Computed values

HSE06 ΔSCF on r2SCAN+rVV10 geometries predicts that a surface Hf atom (bonded to 6 O, and to O of the adsorbate; 2.0 Å below the adsorbate-free surface's top heavy atom) beside reacted SiMe3(OMe) (split into C3H9Si (on O) and CH3O (on Hf)) on OH-terminated m-HfO2(-111) (terminal OH: 2.3 nm⁻², bridging OH: 2.3 nm⁻²) (coverage 0.76 per nm²) (remark: its lab check passed, but had no case like this; its calibration, in a metal, may not carry over; other products may be lower; less sure for a transition metal in a compound) has an EB(Hf 4f7/2) (adsorbate-free surface E_vac = 0, calibrated to one experimental line) of 21.16 eV.